With DFT-LDA, we obtain for CdS (space group P63mc) (on the lattice of CdSe) a theoretical minimum direct band gap of 0.640 eV. Experimentally, unstrained CdS (wurtzite, P63mc) has a band gap of 2.5 eV.

With GW (G₀W₀@LDA), we obtain for wurtzite aluminum antimonide (+1.2% biaxial strain in the (0001) plane) a theoretical minimum direct band gap of 1.072 eV. Experiment gives unstrained AlSb (F-43m) a smallest direct gap of 2.22 eV (300 K).

Calculations on Ti₂Si₃C₅ (space group No. 156) with GGA-PBEsol yield a theoretical minimum direct band gap of 1.206 eV.

Calculations on antifluorite potassium hexachlorostannate (-1% uniaxial strain along [111]) with SCAN yield a theoretical minimum direct band gap of 2.921 eV.